Crystal	Symmetry	System	Functional	Result
ordered W₀.₅Mo₀.₅Si	P4mm	neutral molybdenum-on-tungsten antisite defect, periodic cell with 32 atoms	DFT (PBEsol)	DOS within ~0.4 eV of EF 0.328 states/eV per atom
Ta-Co compound Ta₂Co	I4/mcm	lead on the cobalt site, 1 out of 8	HSE06 hybrid DFT	DOS within ~0.4 eV of EF 0.573 states/eV per atom
Cu₃SbSe₄	I4̄2m	-	vdW-DF-cx	DOS within ~0.4 eV of EF 0.385 states/eV per atom
L12 TiPt₃	Pm3̄m	rhodium on the platinum site, 1 out of 24	r2SCAN+SOC	DOS within ~0.4 eV of EF 0.527 states/eV per atom
H-phase Ti₂AlC	-	tin on the aluminum site, x_Sn = 12.5%	r2SCAN meta-GGA	DOS within ~0.4 eV of EF 0.359 states/eV per atom
BaNb₄O₆ (barium niobium oxide)	P4/mmm	strontium on the barium site, 1 out of 4	HSE06 hybrid DFT	DOS within ~0.4 eV of EF 0.163 states/eV per atom
MoRu2Ni	P4/mmm	Pd substituting for Ni, 1 in 8	DFT (PBEsol)	DOS within ~0.4 eV of EF 0.835 states/eV per atom
CaLa₂InO (calcium lanthanum indium oxide)	P4/mmm	neutral indium-on-lanthanum antisite defect, periodic cell with 30 atoms	r2SCAN+D3(BJ)	DOS within ~0.4 eV of EF 0.542 states/eV per atom
Y₃CoAl₃Si₂ (yttrium cobalt aluminum silicide)	P31m	neutral cobalt-on-silicon antisite defect, periodic cell with 27 atoms	vdW-DF-cx	DOS within ~0.4 eV of EF 0.455 states/eV per atom
CrMnRh6	P4/mmm	V substituting for Cr, 1 in 4	GAM	DOS within ~0.4 eV of EF 1.110 states/eV per atom; degree of spin polarisation around EF 25.82 %; total magnetic moment per cell 16.36 μ_B; largest atomic spin magnetic moment 3.581 μ_B
NiAs-type SnCu	P63/mmc	-	SOGGA	DOS within ~0.4 eV of EF 0.319 states/eV per atom
La-Cu-Ga compound LaCu₄Ga₆	P6̄m2	silicon on the gallium site (12-fold site), 1 out of 18	HSE06 hybrid DFT	DOS within ~0.4 eV of EF 0.276 states/eV per atom